Simulation summary

r²SCAN+rVV10 run on amorphous GeSe, reaction Ge-Ge + H2O → Ge-OH + H-Ge of one molecule with one Ge-Ge bond, at one 2.59 Å bond picked for a low transition state and for a low product, with the attacked Ge bonded to 2 Se and 1 Ge, and the leaving Ge to 3 Se and 1 Ge at angles of 107°, 116° and 122° to the bond, with the molecule beside it, before it reacts (remark: a learned potential made the glass) finished: net Bader charge of the germanium atom under attack = 0.47 e, net atomic charge of the leaving Ge from Bader analysis = 0.66 e, AIM charge on the oxygen atom from the reactant molecule = -1.24 e, QTAIM charge of the transferred H atom = 0.61 e
r²SCAN+rVV10 run on GeO2 in the amorphous state, reaction Ge-O + NH3 → Ge-NH2 + H-O of one molecule with one Ge-O bond, in the product state after cleavage of one typical Ge–O bond (length 1.77 Å, Ge–O–Ge angle 113°, Ge center bound to 4 O, departing O to 2 Ge) (remark: a learned potential made the glass; other bonds change too; the attacked bond doesn't fully break) finished: net Bader charge of the germanium atom under attack = 2.48 e, net atomic charge of the leaving O from Bader analysis = -1.29 e, AIM charge on the nitrogen atom from the reactant molecule = -1.36 e, QTAIM charge of the transferred H atom = 0.67 e